| Compound | Symmetry | System | Theory | Result |
|---|---|---|---|---|
| Ba2Ti3O8 (110) surface | C2/m | top layer O, then O and BaTi | r²SCAN | outward displacement of the outermost O atoms relative to the slab centre -0.40 angstrom |
| Zn3TeSe2 | Cc | (101) surface, ending in Zn over ZnTeSe2, from the bulk band edges | r²SCAN+rVV10 | conduction band minimum below the vacuum level 3.92 eV |
| AgInTe1.5S0.5 | I-42d | random alloy | r²SCAN+rVV10 | volume 30.8 Å^3/atom |
| cubic Laves phase NbCo2 (110) surface | - | top layer half a layer of Co, then NbCo | r²SCAN | work function φ 4.32 eV |